interstitial O at the coincidence interface of Si-terminated NiSi2(111) with Ti-terminated TiN(111), one solute atom per 0.88 nm², matched at 7:12 surface cells, rotated by 10.9°, TiN strained by -2.8% and -2.8% / RPBE (remark: not checked against measurements; an idealized interface, with no sites tried inside the TiN) / ground-state-site segregation energy from an interstitial site in bulk NiSi₂ (negative if energetically favourable): -1.76 eV
interstitial N at the Σ3 (111)[1-10] symmetric tilt grain boundary in fluorite NiSi2, most stable interstitial site, one solute atom per 0.88 nm² / r2SCAN (remark: not checked against measurements) / segregation energy relative to an interstitial site in bulk NiSi₂ (negative = favourable): -0.80 eV